Calculated properties

RPBE//r2SCAN+rVV10 predicts that the reaction O-GaMe2* + AcOH → O-GaMe(OAc)* + CH4 (co-reactant's ligand exchange; following O-H* + GaMe3 → O-GaMe2* + CH4; the grafted Ga is bonded to one O and one OH of the surface) on α-cristobalite SiO2(101) slab with 4.9 single Si–OH groups per square nanometer of surface (1.63 nm² cell) (remark: r2SCAN+rVV10 missed its lab check on barriers) has an E_a (from the adsorbed state) of 0.80 eV, a transition state energy E_TS referenced to the non-interacting reactants of 0.38 eV and a reverse activation barrier E_a,r with respect to the adsorbed products of 1.02 eV.
rev-vdW-DF2//r2SCAN+rVV10 gives the reaction CH2* → CH* + H* (decomposition of an adsorbed fragment; the group's H moves to a surface Ge atom that is bonded to its site) bridging neighbouring atoms of two dimers in one row (Ge and Ge) on otherwise clean Ge(001)-2×1 (2.56 nm² cell) (remark: r2SCAN+rVV10 missed its lab check on barriers; the surface rearranged as it relaxed) an activation barrier of 2.65 eV.